Computed values

According to r2SCAN meta-GGA, Mg replacing Al at a mixed edge–screw threading dislocation with an a+c Burgers vector in Al1 N1 in P6₃mc, No. 186 (Burgers vector 1/3⟨11-23⟩, line along [0001], glide plane (1-100), lowest core structure found, one defect per 10.0 Å of line) has a nearest-neighbor distance of Mg at the dislocation core, charge state -1 of 2.1 angstrom, a Löwdin charge on Mg at the dislocation core in charge state -1 of 1.63 e, a distance r from the core center, most stable site, charge state -1 of 3.8 angstrom and an excess Voronoi volume, in the undecorated dislocation core, of the lowest-energy site for defect charge -1 of 15.1 %.

At the a collision-limit estimate on CCSD(T)//PBE0-D3(BJ) with Lindemann falloff level, the gas-phase reaction Al(CH3CH(CH2)CH3)Br2 → Al(CH3CHCH2)Br2 + CH3 (remark: not checked against measurements) shows a log₁₀ k_ub (s⁻¹), upper bound at T = 300 °C and p(N₂) = 100 Pa of -11.0.

At the r²SCAN+rVV10 level, the ligand transfer O* + COCl2 → O-COCl* + Cl*, which hands Cl to a top Al atom (originally bonded to 3 O) on bare α-Al2O3(0001) (1.37 nm² cell) shows a Cl-Al separation at the saddle point (bond formed in the reaction) of 2.21 angstrom, a C-O separation at the saddle point (bond formed in the reaction) of 2.15 angstrom, a carbon-chlorine distance in the transition-state geometry, for the bond that breaks of 2.30 angstrom and a lower limit of the imaginary vibrational frequency at the transition state of 243 cm^-1.

At the RPBE//r²SCAN+rVV10 level, the etch step NF3(g) → F (on 1 Hf) + NF2 (on 1 Hf) (NF3 breaking its N-F bond) on clean (-111)-oriented slab of monoclinic HfO₂ (1.31 nm² cell) (remark: not checked against measurements; its electronic state is in doubt) shows a transition-state energy relative to the final state, E_TS − E_FS of 0.53 eV.

At the DFT (PBEsol) level, Ag5 Sr1 in P6/mmm, No. 191 (remark: not checked against measurements) shows a product of bulk resistivity and electron mean free path for current along a, with constant mean free path of 14.7 ×10⁻¹⁶ Ω m², a c-axis ρ₀λ figure of merit in the constant-mean-free-path approximation of 8.30 ×10⁻¹⁶ Ω m² and a direction-averaged ρ₀λ product (constant mean free path approximation) of 11.7 ×10⁻¹⁶ Ω m².

According to PBEsol ΔSCF on r²SCAN+rVV10 geometries, a surface Ru atom (bonded to 9 Ru, and to 2 C of the adsorbate; 0.1 Å above the adsorbate-free surface's top heavy atom) beside intact adsorbed RuCpEt(CO)2 on clean (0001) surface of ruthenium (coverage 0.99 per nm²) (remark: its lab check passed, but had no case like this; at best metastable, as a reacted form is lower) has a BE(Ru 3d5/2) relative to the Fermi edge with single-line experimental calibration of 279.69 eV and a ΔE_B(Ru 3d5/2) relative to the substrate line of -0.30 eV.

At the harmonic transition-state theory on r²SCAN+rVV10//rev-vdW-DF2 level, N₂H₄* + F* → NH₂NH* + HF* over Mo(110) at an F precoverage of 7.1 per nm² (1.12 nm² cell) (remark: the same calculation in rev-vdW-DF2 missed its lab check on clean surfaces' barriers; the layer rearranges into a higher form than its reference, and a lower one may exist; an adsorbed state may be short-lived) shows a log10 of the reverse rate constant in s⁻¹ at 300 °C, per site at unit coverages of 10.9.

At the ωB97M-V//PBE0-D3(BJ) level, gaseous PbCl3 shows a ground-state spin multiplicity, M = 2S + 1 of 2.

At the RPBE ΔSCF on r²SCAN+rVV10 geometries level, a C atom (bonded to H and 2 C; one of 5 alike) of intact adsorbed PhSH on clean (100) surface of TiN (coverage 0.86 per nm²) (remark: not checked against measurements) shows a core-level C 1s binding-energy shift (relative to C bonded to H and 2 C in gaseous PhSH, 1.39 and 1.39 Å from its heavy neighbours, after adding the adsorbate-free surface's work function) of -2.69 eV.

According to B2GP-PLYP-D3(BJ)//ωB97X-D3(BJ), the dissociative (e, 2e) ionisation of an isolated Ag(allyl) molecule into a singly charged silver cation and neutral allyl (remark: not checked against measurements) has a thermochemical threshold E_th(0 K) of 8.85 eV.

According to CCSD(T)//ωB97X-D3(BJ), the gas-phase dissociative ionization e⁻ + GaMe2(O2CH) → GaMe(O2CH) + CH3⁺ + 2 e⁻ (remark: not checked against measurements) has a thermochemical threshold E_th(0 K) of 13.19 eV.

According to DFT (PBEsol), the band of the Si-O stretch of OH bonded to Si (mixed with the motion of the slab's own bonds; 2 modes per cell) at the reacting site after the step Hf-O-H* + SiCl4 → Hf-O-SiCl3* + HCl (earlier: HfCl4 binds at O-H and loses Cl as HCl, then H2O replaces the grafted group's Cl with OH, releasing HCl (three times)) on hydroxylated α-cristobalite SiO₂(101) (single silanols, 4.9 OH/nm²) (1.6 nm² cell) (remark: such values missed their lab check in r2SCAN+rVV10; the product may have lower forms) has an intensity-weighted average harmonic wavenumber of 952 cm^-1.

At the HSE06 hybrid DFT level, Fe on Ga's site in wurtzite GaN in P63mc (charge +1, 4 unpaired electrons) (remark: its small supercell probably lowers the symmetry; from a small supercell, whose images affect the defect strongly) shows a Fe-N bond length (2 nearest N atoms) of 1.93 angstrom, a Fe–N stretching force constant for the 2 nearest N neighbors of 8.7 eV/Å², a 3rd shortest Fe–N interatomic distance of 1.93 angstrom, a k_stretch(Fe–N) for the 3rd nearest N of 8.3 eV/Å², a separation between iron and its 4th closest neighboring nitrogen atom of 1.95 angstrom and a k_stretch(Fe–N) for the 4th nearest N of 6.3 eV/Å².

At the r²SCAN with spin–orbit coupling level, α-ZrSi in Pnma, No. 62 (r2SCAN structure, axes b < c < a) shows a v_F (Fermi-surface average) of 5.07 ×10⁵ m/s.

At the r²SCAN-D4//ωB97X-D3(BJ) level, the gas-phase dissociative electron attachment e⁻ + YHEt2 → YEt2⁻ (rearranged) + H (remark: not checked against measurements) shows a thermochemical threshold E_th(0 K) of 2.44 eV.

According to PBE0-D3(BJ)//ωB97X-D3(BJ), gaseous MoOCl(NMe2) (name: chloro(dimethylamido)oxomolybdenum) (remark: not checked against measurements; a ground state's spin is unsure) has a vertical IP of 7.76 eV, an adiabatic ionisation energy of 7.37 eV, an E(neutral) − E(anion) with both at the neutral equilibrium geometry of 1.03 eV and an EA (adiabatic) of 1.23 eV.